1. MgZn3Sn2Si2O12 in R3: RPBE electron effective mass m* 0.29 m_e
2. Al(1 1 0) in Fm3̄m, slab thickness = 17.0 Å: PBEsol+D3(BJ) (remark: doubtful: it includes the strain energy of another functional's geometry) surface energy σ 1.64 J/m²; vs measured: Al (Fm-3m): mean surface energy = 0.98 J/m² (crystal-vapor)
3. Al₂GaInN₄ in P4̄2m, neutral indium antisite on the aluminum site, supercell size: 32 atoms: r2SCAN+rVV10 calculated largest energy gap near the Fermi level 2.119 eV
4. Ru₂TaTi(1 0 0) in Pmma, slab thickness = 8.9 Å: GGA-PBE (remark: doubtful) N(E) within ~0.2 eV of E_F 0.733 states/eV per atom
5. 3C-SiC, neutral lithium interstitial, supercell size: 32 atoms: PBE0 calculated HOMO-LUMO energy gap ΔE_HL 0.000 eV
6. W2Mo3 in C2/m, (100) surface, 6.5 Å film: r2SCAN meta-GGA work function 4.13 eV
7. Mo₂W₂Se₃STe₄, atomically thin sheet: HSE06@PBE (remark: doubtful) electron affinity χ 3.89 eV
8. ScInO3 in R3c, (11-20) surface, 10.8 Å film: HSEsol calculated electronic band gap 3.41 eV
9. Zn₃MgO₄ in P3m1, zinc-site silver (site 4 of 6), doped with 16.7% silver: LAK net spin magnetization integrated over the cell 1 μ_B, maximum spin magnetic moment on a single atom 0.536 μ_B
10. AlFeCo₂ in P4/mmm: EAM (force field) average volume per atom 12.2 Å3/atom
11. TaWMo in Fmm2: GGA-PBE N(E) within ~0.2 eV of E_F 0.475 states/eV per atom, average v_F 7.709 10⁵ m/s
12. Mg₃Al₃InSc₂O₁₂ in Cm: GGA-PBEsol excess enthalpy over a mechanical mixture of R3m InAlMgO₄ and R3m ScAlMgO₄ 11.75 meV per atom
13. omega-phase Zr(0001), slab thickness = 5.2 Å: GGA-PBEsol surface energy σ 2.26 J/m²; vs measured: Zr (α (hcp), P63/mmc): mean surface energy = 1.9 J/m²
14. Ge₂N₂O(0 1 0) in Cmc2₁, slab thickness = 11.7 Å: HSE06@PBE calculated electronic band gap 2.88 eV
15. orthorhombic BaH₂(0 1 0), slab thickness = 10.3 Å: optB88-vdW electron affinity χ 1.31 eV
16. CaCl₂(1 1 0) in Fm3̄m, slab thickness = 7.0 Å: GGA-PBE (remark: doubtful: it includes the strain energy of another functional's geometry) surface energy σ 0.25 J/m²